With harmonic transition-state theory on rev-vdW-DF2, we obtain for decomposition of adsorbed CH2C(CH2)CO to adsorbed CH2CCH2 and adsorbed CO on the Ru(10-11) surface (remark: this method missed its lab check on barriers) a 200 °C forward rate constant, log10(k/s⁻¹) of 8.6, a 300 °C forward rate constant, log10(k/s⁻¹) of 9.6, a 400 °C forward rate constant, log10(k/s⁻¹) of 10.2 and a log₁₀(k_−1/s⁻¹), reverse step, per site with θ = 1 for each reacting adsorbate, T = 300 °C of 1.8.